Computed values

- Ag4CoSc5 in P4/mmm, no. 123, (110) facet, 6.9 Å film: hybrid DFT (HSE06) (remark: doubtful: it includes the strain energy of another functional's geometry) surface energy σ 1.32 J/m^2